According to PBEsol, C2 Ge3 Pb1 Si14 in Pm, #6 has a ΔE_mix vs. R3m Ge₂Si₇C and R3m Pb₂Si₇C of 35.49 meV per atom.